Computed values

HSE06 hybrid DFT run on bixbyite In2O3 in Ia-3, Al on In's site next to Mo on In's site, charge +2, spin 1/2, on the In site with 6 O at a mean 2.18 Å and the In site with 6 O at a mean 2.19 Å, about C1 symmetry, nucleus: Mo with 6 O at 1.81 to 2.24 Å, part of the defect and with the most spin (remark: transition-metal guests' couplings missed their lab check; the orbital term is left out, and may be large) finished: isotropic ⁹⁵Mo hyperfine coupling a = 94.9 MHz, axial ⁹⁵Mo hyperfine coupling b (A∥ = a + 2b) = 35.2 MHz